DFT results

formula & symmetry & case & method & lowest optical phonon at the zone centre (negative if imaginary) [cm⁻¹] \\
\hline
CH3N3O2Se & P-1 & pressure: 6 GPa & PET-OMat-S+D3(BJ) (machine-learned potential) & 73.23 \\